| crystal | case | method | sphere-projected magnetic moment of the leaving fragment at 13.03 fs [μB] | sphere-projected magnetic moment of the leaving fragment at 23.35 fs [μB] | sphere-projected magnetic moment of the leaving fragment at 36.22 fs [μB] | sphere-projected magnetic moment of the leaving fragment at 49.63 fs [μB] | sphere-projected magnetic moment of the leaving fragment at 65.52 fs [μB] | sphere-projected magnetic moment of the leaving fragment at 81.68 fs [μB] |
|---|---|---|---|---|---|---|---|---|
| initially bare monoclinic HfO2(-111), then modified (O replaced by 2 Br: 3.1 per nm²) | recoil ejection of HfBr from the surface, kick along the outward normal to the group HfBr as a whole with ligands that it shared with its neighbours, which has 4 Hf-O, 1 Hf-Br and 1 Br-Hf bonds to the surface and whose Hf lies 2.50 Å below the highest atom, 1.31 nm² cell at 0 K, one trajectory after a recoil of 27.44 eV, the departing fragment being the kicked atoms with any ligands that hung on them, less any that have broken away | r2SCAN molecular dynamics | 0.00 | 0.00 | 0.00 | 0.00 | 0.00 | 0.00 |